ωB97M-V/SMD//B3LYP-D4 with no outer waters run on aqueous [Zr(C9H6NO)(OH)(H2O)4]²⁺, distorted pentagonal bipyramidal, singlet, ligand bound by 1 phenolic O and 1 ring N; ligand, in any protonation state: 8-hydroxyquinolinate finished: intrinsic atomic orbital partial charge on zirconium = 1.75 e, intrinsic atomic orbital charge on the 8-hydroxyquinolinate ligand = -0.27 e, hydroxo ligand charge q(OH) from IAO population analysis = -0.32 e, average H2O ligand charge (IAO) = 0.21 e, IAO charge on the most positive H = 0.448 e